First-principles data

| Crystal | Symmetry | Method | Result |
|---|---|---|---|
| UNi2B2C | I4/mmm | r²SCAN | resistivity times mean free path along worst axis 15.6 ×10⁻¹⁶ Ω m² |
| Sr3Pd3Si2 | Pnma | r²SCAN | resistivity times mean free path along worst axis 50.6 ×10⁻¹⁶ Ω m² |
| MnRh2Ir8 | C2/m | r²SCAN | resistivity times mean free path along worst axis 10.3 ×10⁻¹⁶ Ω m²; spin polarisation of current 20 % |
| Sc3PdAu2In3 | P-62m | r²SCAN | resistivity times mean free path along worst axis 87.6 ×10⁻¹⁶ Ω m² |
| Ca4RhCu3 | Pmm2 | r²SCAN | resistivity times mean free path along worst axis 31.6 ×10⁻¹⁶ Ω m² |
| Ca2Zn6In | P-3m1 | r²SCAN | resistivity times mean free path along worst axis 16.6 ×10⁻¹⁶ Ω m² |
| ScTi2Ru | Immm | r²SCAN | resistivity times mean free path along worst axis 17.7 ×10⁻¹⁶ Ω m² |
| Mg3Co2P2 | Cmcm | r²SCAN | resistivity times mean free path along worst axis 59.2 ×10⁻¹⁶ Ω m² |